DFT results

rev-vdW-DF2 predicts that TiI4 on the Si-terminated (111) surface of C54-phase TiSi2 (remark: some starts fell apart, so it may be short-lived) has a shortest bond from adsorbate Ti to surface Si of 2.52 Å, a shortest bond from adsorbate I to surface Ti of 2.97 Å, a shortest bond from adsorbate I to surface Si of 2.84 Å and a longest Ti-I bond length within the adsorbate of 2.95 Å.